Simulation summary

With DFT (LDA), we obtain for the Sn<sub>Pt</sub> defect in sudovikovite (PtSe<sub>2</sub>) (1/9 substitution) a DOS near E<sub>F</sub> (about ±0.4 eV) of 0.177 states/eV per atom.
Calculations on the neutral Ti<sub>Mo</sub> defect (site 3 of 3) in Ge<sub>7</sub>Mo<sub>3</sub>SiTi (#6) (24-site supercell) with DFT (LDA) yield a DOS near E<sub>F</sub> (about ±0.4 eV) of 0.457 states/eV per atom.
Calculations on the neutral V<sub>Zn</sub> defect (site 3 of 3) in ordered Mg<sub>0.25</sub>Zn<sub>0.75</sub>Cu (#123) (32-site supercell) with hybrid DFT (HSE06) yield a DOS near E<sub>F</sub> (about ±0.4 eV) of 0.221 states/eV per atom.
With DFT (r2SCAN), we obtain for the Ge<sub>Ga</sub> defect in Ga<sub>2</sub>PTi<sub>6</sub> (#189) (1/6 substitution) a DOS near E<sub>F</sub> (about ±0.4 eV) of 0.782 states/eV per atom.
With DFT (LDA), we obtain for the neutral V<sub>Cu</sub> defect (site 1 of 5) in AlCu<sub>5</sub>Ti<sub>6</sub> (#99) (48-site supercell) a DOS near E<sub>F</sub> (about ±0.4 eV) of 0.621 states/eV per atom.
Calculations on the S<sub>N</sub> defect in Ge<sub>3</sub>NTi<sub>5</sub> (#193) (1/4 substitution) with DFT-PBEsol (remark: doubtful: the average over energy may be far from the value at the Fermi level itself, and can even change the other way) yield a DOS near E<sub>F</sub> (about ±0.4 eV) of 0.585 states/eV per atom.
With DFT (r2SCAN), we obtain for the La<sub>V</sub> defect (12-fold site) in Se<sub>4</sub>V<sub>5</sub> (#87) (1/15 substitution) a DOS near E<sub>F</sub> (about ±0.4 eV) of 0.822 states/eV per atom.
With hybrid DFT (HSE06), we obtain for the Zr<sub>Sc</sub> defect (10-fold site) in RuSc<sub>2</sub>Zn<sub>4</sub> (#129) (1/8 substitution) a DOS near E<sub>F</sub> (about ±0.4 eV) of 0.218 states/eV per atom.
Calculations on ordered Sr<sub>0.5</sub>Ca<sub>0.5</sub>ZnSi (#164) with HSE12s yield a DOS near E<sub>F</sub> (about ±0.4 eV) of 0.182 states/eV per atom.
With hybrid DFT (HSE06), we obtain for the neutral Sb<sub>Rh</sub> defect (site 2 of 3) in Rh<sub>4</sub>SbSn<sub>3</sub>Sr<sub>2</sub> (#115) (30-site supercell) a DOS near E<sub>F</sub> (about ±0.4 eV) of 0.406 states/eV per atom.
Calculations on Ag<sub>2</sub>AlCaS<sub>4</sub> (#121) with DFT-PBEsol yield a DOS near E<sub>F</sub> (about ±0.4 eV) of 0.248 states/eV per atom.
Calculations on the neutral V<sub>Pt</sub> defect (14-fold site) in Al<sub>4</sub>NiPt<sub>3</sub> (#123) (32-site supercell) with DFT-PBEsol yield a DOS near E<sub>F</sub> (about ±0.4 eV) of 0.360 states/eV per atom.